First-principles data

Q: What does PBEsol give for Al/Ta co-substituted rutile TiO2 (1 Al and 1 Ta per 8 f.u., each replacing one Ti) (most stable candidate in the search, (101) layer of P1 symmetry locked in plane to the SnO2 lattice, rutile prototype axes) (remark: not checked against measurements; for one orientation of the dopants; the cell is polar, so this may be a frozen ferroelectric's response; undoped rutile TiO2 comes out much too soft; includes local shifts around the defects)?
A: The ionic dipole moment per unit volume from formal charges is 6.3 μC/cm².

Q: What does LDA give for the rutile phase of TiO2 ((111) film at -3% biaxial strain, space group Cm, the ideal rutile cell's axes a ≤ b) (remark: not checked against measurements; functionals disagree on how polar it is; the cell is polar, so this may be a frozen ferroelectric's response; undoped rutile TiO2 comes out much too soft)?
A: The ionic dipole moment per unit volume from formal charges is 4.4 μC/cm².

Q: What does PBEsol give for perovskite SrTiO3 with 3 Ba for Sr in 8 formula units (one quasi-random cell, stress-free, space group Cm, pseudocubic axes a ≤ b ≤ c) (remark: not checked against measurements; the cell is polar, so this may be a frozen ferroelectric's response; omits the quantum motion that keeps real SrTiO3 non-polar; includes local shifts around the defects)?
A: The ionic dipole moment per unit volume from formal charges is 17.6 μC/cm².

Task: estimate the LDA result for (Nb, N) co-substituted perovskite SrTiO3 (1 Nb on Ti sites and 1 N on O sites per 8 formula units) (lowest-energy configuration found, zero stress, space group P1, pseudocubic axes with a ≤ b ≤ c) (remark: not checked against measurements; the cell is polar, so this may be a frozen ferroelectric's response; omits the quantum motion that keeps real SrTiO3 non-polar; includes local shifts around the defects).
Answer: ionic dipole moment per unit volume from formal charges 11.8 μC/cm²

Q: What does r2SCAN+rVV10 give for rutile TiO2 with 1 In for Ti and 1 V for Ti in 8 formula units (lowest arrangement found, stress-free, space group P1, the ideal rutile cell's axes a ≤ b) (remark: not checked against measurements; the cell is polar, so this may be a frozen ferroelectric's response; undoped rutile TiO2 comes out much too soft; includes local shifts around the defects)?
A: The ionic dipole moment per unit volume from formal charges is 16.4 μC/cm².

Q: What does r2SCAN+rVV10 give for TiO2:Be,H (rutile, 1 Be_Ti + 2 H_i in 8 f.u.) (space group P1, lowest-energy configuration sampled, fully relaxed at zero pressure, a ≤ b in the parent rutile frame) (remark: not checked against measurements; the rutile cell is partly reconstructed; the cell is polar, so this may be a frozen ferroelectric's response; undoped rutile TiO2 comes out much too soft; includes local shifts around the defects)?
A: The ionic dipole moment per unit volume from formal charges is 16.4 μC/cm².

Q: What does r2SCAN+rVV10 give for a (101) superlattice of rutile TiO2 and HfO2 (1 and 1 cation planes in turn, stress-free, space group Pc, the ideal rutile cell's axes) (remark: not checked against measurements; the cell is polar, so this may be a frozen ferroelectric's response; undoped rutile TiO2 comes out much too soft)?
A: The ionic dipole moment per unit volume from formal charges is 14.4 μC/cm².

Task: estimate the PBEsol result for perovskite SrTiO3 with 1 Mg for Ti and 2 Nb for Ti in 4 formula units (lowest arrangement found, stress-free, space group P1, pseudocubic axes a ≤ b ≤ c) (remark: not checked against measurements; functionals disagree on how polar it is; the cell is polar, so this may be a frozen ferroelectric's response; omits the quantum motion that keeps real SrTiO3 non-polar; includes local shifts around the defects).
Answer: ionic dipole moment per unit volume from formal charges 11.1 μC/cm²

Q: What does r2SCAN+rVV10 give for a (001) SrTiO3/CaZrO3 perovskite SL (1 and 1 cation planes in turn, stress-free, space group Pc, pseudocubic axes a ≤ b) (remark: not checked against measurements; the cell is polar, so this may be a frozen ferroelectric's response; omits the quantum motion that keeps real SrTiO3 non-polar)?
A: The ionic dipole moment per unit volume from formal charges is 20.2 μC/cm².

Q: What does LDA give for RP-phase Sr3Ti2O7 ((001)-oriented film under +1% biaxial strain, space group I4/mmm, axes of the ideal Ruddlesden-Popper cell with a ≤ b) (remark: not checked against measurements; functionals disagree on whether it's polar; its symmetry isn't settled)?
A: The ionic dipole moment per unit volume from formal charges is 0.0 μC/cm².

Task: estimate the r2SCAN+rVV10 result for Al/V co-substituted anatase TiO2 with 1 Al and 1 V on the Ti sublattice per 16 f.u. (lowest-energy configuration found, zero stress, space group P1, axes of the ideal anatase cell with a ≤ b) (remark: not checked against measurements; the cell is polar, so this may be a frozen ferroelectric's response; includes local shifts around the defects).
Answer: ionic dipole moment per unit volume from formal charges 3.8 μC/cm²

Task: estimate the PBEsol result for rutile TiO2 with 2 Bi for Ti and 1 O vacancy in 8 formula units (lowest arrangement found, stress-free, space group Cm, the ideal rutile cell's axes a ≤ b) (remark: not checked against measurements; the cell is polar, so this may be a frozen ferroelectric's response; undoped rutile TiO2 comes out much too soft; includes local shifts around the defects).
Answer: ionic dipole moment per unit volume from formal charges 18.4 μC/cm²

Task: estimate the LDA result for a rutile TiO2 supercell (8 formula units) containing 1 oxygen vacancy and 2 Ga substituting for Ti (most stable candidate in the search, (101) layer of P1 symmetry locked in plane to the SnO2 lattice, rutile prototype axes) (remark: not checked against measurements; for one orientation of the dopants; the cell is polar, so this may be a frozen ferroelectric's response; undoped rutile TiO2 comes out much too soft; includes local shifts around the defects).
Answer: ionic dipole moment per unit volume from formal charges 21.9 μC/cm²

Task: estimate the PBEsol result for the perovskite phase of CdTiO3 (stress-free, space group Pna21, pseudocubic axes a ≤ b ≤ c) (remark: not checked against measurements; the cell is polar, so this may be a frozen ferroelectric's response).
Answer: ionic dipole moment per unit volume from formal charges 16.7 μC/cm²

Q: What does LDA give for Sn-alloyed SrTiO3 perovskite with 4 Sn on the Ti sublattice per 8 formula units (single SQS, zero stress, space group P1, pseudocubic axes with a ≤ b ≤ c) (remark: not checked against measurements; the cell is polar, so this may be a frozen ferroelectric's response; omits the quantum motion that keeps real SrTiO3 non-polar; includes local shifts around the defects)?
A: The ionic dipole moment per unit volume from formal charges is 4.9 μC/cm².

Q: What does PBEsol give for TiO2:Mg,H (rutile, 1 Mg_Ti + 2 H_i in 16 f.u.) (space group P1, lowest-energy configuration sampled, fully relaxed at zero pressure, a ≤ b in the parent rutile frame) (remark: not checked against measurements; the rutile cell can't hold a distortion that may lower it; functionals disagree on whether it's polar; the cell is polar, so this may be a frozen ferroelectric's response; undoped rutile TiO2 comes out much too soft; includes local shifts around the defects)?
A: The ionic dipole moment per unit volume from formal charges is 1.4 μC/cm².